monoclinic ZrO2 in P21/c, no. 14, F–H complex (F_i–H_i), charge +1, spin 1/2, about C1 symmetry, nucleus: Zr with 7 O at 2.06 to 2.33 Å and 1 F at 2.25 Å, 2.23 Å from the atom with the most spin / r²SCAN on HSE06 geometries (remark: the isotropic part is numerically unsure by about 3 MHz; the isotropic part lacks core polarization; in a test radical the isotropic part was over 25% off the all-electron value) / isotropic component of the ⁹¹Zr hyperfine tensor: 3.68 MHz
HfZrO4 in Pc, C on O's site next to interstitial H, polar orthorhombic phase, Hf and Zr in alternate (001) planes, charge 0, spin 1/2, on the O site with 2 Hf and 1 Zr at a mean 2.11 Å, about C1 symmetry, nucleus: Zr with 6 O at 2.05 to 2.29 Å and 1 C at 2.30 Å, 2.3 Å from the atom with the most spin / PBEsol on HSE06 geometries (remark: this charge is never the stable one; the isotropic part is numerically unsure by about 3 MHz; the isotropic part lacks core polarization) / isotropic component of the ⁹¹Zr hyperfine tensor: -49.0 MHz